{"formula": "Co-Ag-Al compound CoAgAl2", "sg": "P4/mmm", "xc": "DFT (r2SCAN)", "remark": "doubtful", "average Fermi velocity [10⁵ m/s]": 8.512}
{"formula": "calcium sulfide (CaS3)", "sg": "Pmm2", "case": "under an applied pressure of 0.5 GPa", "xc": "DFT (PBE)", "average Fermi velocity [10⁵ m/s]": 13.03}
{"formula": "Mo-Co compound MoCo", "sg": "P4/mmm", "xc": "DFT (PBE)", "average Fermi velocity [10⁵ m/s]": 5.496}
{"formula": "hcp V", "xc": "DFT (PBE)", "remark": "doubtful", "average Fermi velocity [10⁵ m/s]": 3.092}
{"formula": "cesium cerium oxide (CsCeO2)", "sg": "P4/mmm", "case": "under uniaxial strain of +2% in the [001] direction", "xc": "DFT (LDA)", "average Fermi velocity [10⁵ m/s]": 1.127, "largest single-site spin moment (m_max) [μ_B]": 0.197, "E_strain [meV per atom]": 0.828, "uniaxial stress (tension positive) [GPa]": 0.803}
{"formula": "AuSbS2", "sg": "C2/m", "xc": "DFT (PBEsol)", "remark": "doubtful", "average Fermi velocity [10⁵ m/s]": 8.133}
{"formula": "Mo-Al compound MoAl", "sg": "Cmmm", "case": "under uniaxial strain of +4.5% in the [100] direction", "xc": "DFT (LDA)", "remark": "doubtful", "average Fermi velocity [10⁵ m/s]": 5.920}
{"formula": "L12 Ni3Si", "xc": "DFT (PBEsol)", "average Fermi velocity [10⁵ m/s]": 1.681}
{"formula": "Ni-Cu compound NiCu3", "sg": "Pmmm", "xc": "DFT (PBE)", "average Fermi velocity [10⁵ m/s]": 4.935}
{"formula": "VSSe", "sg": "P3m1", "xc": "DFT (LDA)", "average Fermi velocity [10⁵ m/s]": 2.942}
{"formula": "NiAs-type TiTe", "sg": "P6_3/mmc", "xc": "DFT (r2SCAN)", "remark": "doubtful", "average Fermi velocity [10⁵ m/s]": 2.106}
{"formula": "Ba-Gd compound BaGd", "sg": "Pm-3m", "xc": "DFT (LDA)", "average Fermi velocity [10⁵ m/s]": 1.427, "largest single-site spin moment (m_max) [μ_B]": 6.831}
{"formula": "PbSnNCl", "sg": "R3m", "xc": "PBE+D3", "remark": "doubtful", "average Fermi velocity [10⁵ m/s]": 4.774}
{"formula": "L12 Pd3Au", "case": "biaxial ε∥ = +2%, (110) plane", "xc": "DFT (PBEsol)", "remark": "doubtful", "average Fermi velocity [10⁵ m/s]": 2.557}
{"formula": "HfN", "sg": "P63/mmc", "xc": "DFT (PBEsol)", "remark": "doubtful", "average Fermi velocity [10⁵ m/s]": 4.986}
{"formula": "simple cubic Sn", "xc": "DFT (PBEsol)", "average Fermi velocity [10⁵ m/s]": 13.34}
{"formula": "Co-Ga-Sn compound Co2GaSn", "sg": "P4/mmm", "case": "under an applied pressure of 6 GPa", "xc": "DFT (LDA)", "average Fermi velocity [10⁵ m/s]": 4.363, "largest single-site spin moment (m_max) [μ_B]": 0.701}
{"formula": "Ga-Al compound Ga3Al", "sg": "I4/mmm", "case": "under an applied pressure of 16 GPa", "xc": "DFT (PBE)", "remark": "doubtful", "average Fermi velocity [10⁵ m/s]": 15.22}
{"formula": "Ti-Cd compound TiCd", "sg": "P4/nmm", "case": "at the lattice parameters of TiAg", "xc": "DFT (PBE)", "remark": "doubtful", "average Fermi velocity [10⁵ m/s]": 3.025}
{"formula": "SiCu3", "sg": "Pm-3m", "xc": "DFT (PBE)", "remark": "doubtful", "average Fermi velocity [10⁵ m/s]": 9.676}
{"formula": "L12 ScGa3", "sg": "Pm-3m", "xc": "DFT (LDA)", "remark": "doubtful", "average Fermi velocity [10⁵ m/s]": 6.108}
{"formula": "Au-Cu-Sn-Bi compound AuCuSnBi", "sg": "P3m1", "xc": "DFT (PBEsol)", "remark": "doubtful", "average Fermi velocity [10⁵ m/s]": 8.115}
{"formula": "LiAg2Bi", "sg": "Fm-3m", "xc": "MS2", "average Fermi velocity [10⁵ m/s]": 8.240}
{"formula": "Cd-Ag-Sn compound CdAg2Sn", "sg": "F-43m", "xc": "DFT (PBEsol)", "average Fermi velocity [10⁵ m/s]": 9.603}
{"formula": "Ag-In compound Ag3In", "sg": "P-3m1", "case": "+2.4% biaxial strain in (0001), no Poisson relaxation", "xc": "WC", "remark": "doubtful", "average Fermi velocity [10⁵ m/s]": 11.29}
{"formula": "Pb3Sn", "sg": "C2/m", "xc": "DFT (r2SCAN)", "remark": "doubtful", "average Fermi velocity [10⁵ m/s]": 11.97}
{"formula": "W-Mn-Sn compound WMn2Sn", "sg": "Fm-3m", "case": "biaxial ε∥ = +3.6%, (001) plane", "xc": "DFT (LDA)", "average Fermi velocity [10⁵ m/s]": 2.222}
{"formula": "Ti-Al compound TiAl", "sg": "Cmmm", "case": "at the lattice parameters of MoAl", "xc": "DFT (PBEsol)", "remark": "doubtful", "average Fermi velocity [10⁵ m/s]": 3.491}
{"formula": "LaVZn2", "sg": "P4/mmm", "case": "on the lattice of LaMnZn2", "xc": "DFT (r2SCAN)", "average Fermi velocity [10⁵ m/s]": 3.020, "spin polarization near EF [%]": 15.89, "largest single-site spin moment (m_max) [μ_B]": 2.212}
{"formula": "Co-Ru-Al compound CoRuAl", "sg": "F-43m", "xc": "DFT (PBEsol)", "average Fermi velocity [10⁵ m/s]": 2.416, "largest single-site spin moment (m_max) [μ_B]": 1.525, "orientationally averaged unscreened plasma frequency [eV]": 2.676, "orientation-averaged ρλ product [10⁻¹⁶ Ω m²]": 23.36}
{"formula": "Se", "sg": "Pbam", "xc": "DFT (PBEsol)", "remark": "doubtful", "average Fermi velocity [10⁵ m/s]": 11.33}
{"formula": "VPt3", "sg": "Pm-3m", "case": "-1% biaxial strain in the (111) plane", "xc": "DFT (r2SCAN)", "remark": "doubtful", "average Fermi velocity [10⁵ m/s]": 3.125}